Crystal	Symmetry	System	Functional	Result
La₂Y₃ScTe₆	No. 2	neutral antisite Sc on the Y sublattice (site 2 of 2), 36-atom supercell, referenced to the pure elements	PBEsol	formation enthalpy 0.49 eV
ZrSn₂S₄Se₂	No. 12	freestanding sheet, 1 ML	r2SCAN+D3(BJ)	calculated minimum vertical band gap 1.483 eV